Y6MoSb2 [P-62m], (10-10) surface, 14.0 Å film; BEEF-vdW; vacuum work function: 3.13 eV
MnPt2Al4 [R-3m], (10-11) surface, 10.8 Å film; PBEsol; vacuum work function: 4.36 eV
K3LaBr6 (11-20) [R-3], film thickness 8.2 Å; PBEsol; calculated E_gap: 3.72 eV
LuHCl, atomically thin sheet; r2SCAN; a: 3.628 Å; thickness excluding van der Waals radii: 5.952 Å
Mg2CdZn2Se5 (100) [Imm2], film thickness 6.2 Å; PBEsol; VBM depth below vacuum: 5.77 eV
chalcopyrite CdGeP2 [I-42d], Bi substituting for Ge, 1 in 10; LDA; calculated largest eigenvalue gap in the neighborhood of the Fermi level: 0.230 eV; calculated HOMO-LUMO gap: 0.000 eV [experiment: undoped CdGeP2 (I-42d): band gap = 1.8 eV (0 K)]
hafnium diantimonide (101) [I4/mcm], film thickness 11.3 Å; HSE06; calculated E_gap: 0.00 eV
Nb8Co (100) [I4/mmm], film thickness 14.4 Å; PET-OMat-S (machine-learned potential); γ_surf: 2.38 J/m2
GeSiC (010) [Cm], film thickness 9.9 Å; BEEF-vdW; DOS near E_F (about ±0.2 eV): 0.178 states/eV per atom
Au2Ag7Ga2 (010) [C2/m], film thickness 12.0 Å; HSEsol (remark: doubtful: it includes the strain energy of another functional's geometry); γ_surf: 1.24 J/m2
Ca2Cu4Zn3Al [P-4m2], neutral zinc vacancy (5-fold site), 30-atom cell, chemical potentials of the pure elements; SOGGA11 (remark: doubtful: it includes the strain energy of another functional's geometry); formation energy E_f: 0.51 eV
Th3P4-type La3Te4, neutral helium interstitial, 28 atoms per supercell; r2SCAN; DOS near E_F (about ±0.4 eV): 0.758 states/eV per atom
In2AlAs3 [C2221]; r2SCAN (remark: doubtful: it includes the strain energy of another functional's geometry); ΔH_f: -0.47 eV atom⁻¹
Y2Sb, thin (001)-oriented layer, ca. 8 Å thick, outermost yttrium exchanged for erbium; PBEsol; mean NN distance: 3.143 Å; thickness excluding van der Waals radii: 5.643 Å; substituent–host nearest-neighbor distance in the film: 3.154 Å
silver(I) carbonate [P21/m]; PBEsol; calculated largest eigenvalue gap in the neighborhood of the Fermi level: 0.465 eV; calculated HOMO-LUMO gap: 0.465 eV [experiment: band gap = 2.5 eV (monoclinic)]
TaNb2AlB8 [P6/mmm], Ti substituting for Ta, 1 in 4; r2SCAN; DOS near E_F (about ±0.4 eV): 0.239 states/eV per atom